DFT results

We ran LDA on h-holmium manganite (remark: 4f moments left out) and found that its Mn spin moment is 2.91 Bohr magnetons. In experiments on it, the ordered moment is 3.5 μB (hexagonal, for Mn, 4.2 K).
We ran r2SCAN+rVV10 on CdCl2-type manganese chloride and found that its Mn spin moment is 4.43 Bohr magnetons.